{"formula": "AlAs (aluminum arsenide)", "case": "Ru_i defect", "xc": "r2SCAN with HSE06 band edges", "remark": "a lower state may be missing; less sure for a partly filled d or f shell", "transition level above valence band (+2/+1) [eV]": 0.60, "transition level below conduction band (+2/+1) [eV]": 1.49, "transition level above valence band (+1/0) [eV]": 1.04, "transition level below conduction band (+1/0) [eV]": 1.05}
{"formula": "non-crystalline In–Ga–Zn oxide with [In]:[Ga]:[Zn] = 1:3:2", "case": "O atom (bonded to 1 In and 2 Ga; 2.48 Å from the defect) at an O vacancy (charge +2; the missing O was bonded to 1 In, 1 Ga and 1 Zn; nearest metals In at 2.4 Å, Zn at 2.4 Å, Ga at 3.2 Å, Ga at 3.3 Å and In at 3.4 Å)", "xc": "r2SCAN meta-GGA", "remark": "not checked against measurements; a learned potential made the glass; includes a lasting rearrangement of the glass; without the cell's charged background, about 0.2 eV higher per unit of positive charge; with the core hole its sign may differ", "initial-state O 1s binding-energy shift (relative to its element's mean in the defect-free film) [eV]": -0.12, "initial-state O 1s binding-energy shift (relative to the same atom without the defect) [eV]": 0.17}
{"formula": "amorphous oxide of In and Ga in the atomic ratio 2:1", "case": "Ga atom (bonded to 5 O; 3.30 Å from the defect) at an O vacancy (charge 0; the missing O was bonded to 2 In and 1 Ga; nearest metals In at 1.7 Å, In at 1.7 Å, Ga at 2.6 Å, Ga at 3.1 Å and Ga at 3.3 Å)", "xc": "LAK on r2SCAN geometries", "remark": "such values missed their lab check; a learned potential made the glass; it may ionize in a larger cell", "quadrupole coupling C_Q of ⁷¹Ga [MHz]": -23.7}
{"formula": "(100) 180° DW in polar Pca21-phase HfO2", "case": "with polar layers in register and the tetragonal pattern intact, strained +1% biaxially in the plane normal to the polar axis", "xc": "HSE06 on r2SCAN+rVV10 geometries", "remark": "not checked against measurements", "computed band gap (of a single domain, on the supercell's k-mesh) [eV]": 6.1, "computed band gap (with the walls, on the supercell's k-mesh) [eV]": 6.0, "valence band edge relative to a single domain's [eV]": 0.04, "conduction band edge relative to a single domain's [eV]": -0.06}
{"formula": "bare TiN(100)", "case": "reaction [CH3O]* + Ru(EtCp)2 → EtCp* + [CH3O]Ru(EtCp) (Ru(EtCp)2 = bis(ethylcyclopentadienyl)ruthenium) at a full inhibitor layer of trimethoxy(propyl)silane (bound by Si(nPr)(OMe)3 → SiC5H13O2* + CH3O*; 1.7 per nm²), 1.78 nm² cell", "xc": "r2SCAN+rVV10", "remark": "not checked against measurements; from a constrained structure, not a true saddle", "transition-state energy (relative to the separated reactants) [eV]": 5.51}
{"formula": "t-Hf0.5Zr0.5O2:B (P42/nmc) with 6.25% B on the cation sublattice and 1.56% charge-compensating V_O on the O sublattice", "case": "fully relaxed, single Hf15Zr15B2O63 SQS", "xc": "DFT (PBEsol)", "remark": "not checked against measurements; the tetragonal cell is distorted, and is tetragonal only on average", "shortest edge of the pseudocubic cell [Å]": 5.072, "middle edge of the pseudocubic cell [Å]": 5.073, "longest edge of the pseudocubic cell [Å]": 5.148}
{"formula": "OH/TaSi2(10-12) adlayer system with Si termination", "case": "simulation cell of 1.53 nm² in the surface plane", "xc": "rev-vdW-DF2", "work function (0.7 per nm²) [eV]": 4.72, "mean Bader charge per adsorbate (0.7 per nm²) [e]": -0.79, "work function (2.0 per nm²) [eV]": 4.37, "mean Bader charge per adsorbate (2.0 per nm²) [e]": -0.80}
{"formula": "YAG (yttrium aluminum garnet)", "sg": "Ia-3d, #230", "case": "S_O defect", "xc": "DD-RSH-CAM", "remark": "an unsure finite-size correction; the host's gap may be too wide", "transition level above valence band (+6/+4) [eV]": 2.60, "transition level below conduction band (+6/+4) [eV]": 5.49}